When WMoRuPt (space group Pmmm) is calculated with hybrid DFT (HSE06), the density of states within about 0.4 eV of the Fermi level is 0.436 states/eV per atom.
When HfTiTaFe (space group Fmmm) is calculated with MS-PBEl, the density of states within about 0.4 eV of the Fermi level is 1.010 states/eV per atom, the spin polarisation near the Fermi level is -1.18 % and the largest spin moment on one atom is 1.103 μB.
When iron-site chromium (next to 4 Fe, 4 Mn and 4 Ni) in Ni$_2$Fe$_2$Mn (space group P4/mmm, no. 123) (x_Cr = 12.5%) is calculated with DFT-PBEsol (remark: doubtful), the density of states within about 0.4 eV of the Fermi level is 1.024 states/eV per atom, the spin polarisation near the Fermi level is -7.52 %, the net spin moment of the cell is 16.32 μB and the largest spin moment on one atom is 2.756 μB.
We ran DFT (r2SCAN) on Sn substituting for In (11-fold site) in CaPdIn5 (space group P4/mmm) (1 in 20) and found that its density of states within about 0.4 eV of the Fermi level is 0.359 states/eV per atom.
We ran DFT-PBEsol on RhTi$_2$C (space group R$\bar{3}$m, no. 166) and found that its density of states within about 0.4 eV of the Fermi level is 0.664 states/eV per atom.
We ran DFT (r2SCAN) on tin-site cadmium in Sn$_3$Zr$_5$ (space group P6$_3$/mcm, no. 193) (sublattice concentration 1/12) and found that its density of states within about 0.4 eV of the Fermi level is 0.586 states/eV per atom.
When gold-site palladium in CuAuZr (space group P$\bar{6}$m2, no. 187) (x_Pd = 16.7%) is calculated with DFT (r2SCAN), the density of states within about 0.4 eV of the Fermi level is 0.643 states/eV per atom.
We ran hybrid DFT (HSE06) on zinc-site gallium in ZnMg$_2$Ba$_3$ (space group P4/mmm, no. 123) (sublattice concentration 1/4) and found that its density of states within about 0.4 eV of the Fermi level is 0.758 states/eV per atom.
When calcium-site cadmium in AuPdCa$_2$ (space group P4/mmm, no. 123) (sublattice concentration 1/16) is calculated with DFT (LDA), the density of states within about 0.4 eV of the Fermi level is 0.431 states/eV per atom.
We ran TM on Re$_2$CoO$_8$ (space group P$\bar{3}$, no. 147) and found that its density of states within about 0.4 eV of the Fermi level is 0.219 states/eV per atom, its spin polarisation near the Fermi level is -99.95 % and its largest spin moment on one atom is 2.623 μB.
We ran DFT-PBEsol on Ni$_3$SnS$_2$Se$_2$ (space group C2, no. 5) and found that its density of states within about 0.4 eV of the Fermi level is 0.732 states/eV per atom.
When Pt$_3$NiCo$_4$W$_4$Ti$_4$ (space group Immm, no. 71) is calculated with DFT-PBEsol, the density of states within about 0.4 eV of the Fermi level is 0.911 states/eV per atom and the energy of mixing from TiWCoPt and TiWCoNi in the Pmmm structure is 5.958 meV/atom.
When Hf4Nb2Al3C3 (space group C2/c) is calculated with OFR2, the density of states within about 0.4 eV of the Fermi level is 0.350 states/eV per atom.
When Ga$_4$N$_2$PAs (space group Cm, no. 8) is calculated with optPBE-vdW, the density of states within about 0.4 eV of the Fermi level is 0.097 states/eV per atom.
We ran DFT (LDA) on Mg substituting for Pt in PtTe (space group R-3m) (12.5% Mg) and found that its density of states within about 0.4 eV of the Fermi level is 0.508 states/eV per atom.
When Ni$_5$PdSe$_8$ (space group I$\bar{4}$m2, no. 119) is calculated with HSE12, the density of states within about 0.4 eV of the Fermi level is 0.372 states/eV per atom.